First-principles data

1. PbHg2S3 (Cc): PBEsol onset of strong absorption (10 per μm) 1.542 eV, reflectance at 589 nm 34.15 %, refractive index at 589 nm 3.398, extinction coefficient at 589 nm 1.140, refractive index at 193 nm 1.646, extinction coefficient at 193 nm 1.753
2. Cu2Ge (P-62m): r2SCAN energy of formation 0.19 eV/atom
3. NbW3Ni4Ge4 (Pm), ε_biax = +1.5% in the (001) plane, all other strains zero: HSE06 calculated band gap 0.00 eV
4. K3TaSeTe3 (R3m): r2SCAN volume 38.1 Å³/atom
5. SnSi4C5 (Cm): TPSS (remark: doubtful: it includes the strain energy of another functional's geometry) energy of formation -0.10 eV/atom
6. MgTi2O4 (Cmcm), biaxially strained by +1.5% in the (001) plane: r2SCAN calculated band gap 0.00 eV
7. Ti3Ag3Au (Amm2): MACE-MPA-0 (machine-learned potential) (remark: without LO-TO splitting) top optical phonon 260 cm-1
8. Cu4BeZnGe2Se6Te2 (Pm): PBEsol calculated band gap 0.00 eV
9. Rb3MnO4 (I-42m): HSE06 calculated band gap 3.70 eV
10. CsNa2TaSe4 (I-42m), same cell size and shape as CsNa2VSe4: r2SCAN elastic constant C33 29.91 GPa, elastic constant C44 4.47 GPa, Poisson's ratio (Hill average) 0.369, longitudinal speed of sound in a polycrystal 2.767 km/s, transverse speed of sound in a polycrystal 1.262 km/s, elastic Debye temperature 133.5 K
11. YLuBi2 (P4/mmm): PBEsol (remark: without LO-TO splitting) top optical phonon 158 cm-1
12. Sr2ZrPbO6 (R3): LDA (remark: doubtful) hole mass (harmonic mean over directions) 1.127 m_e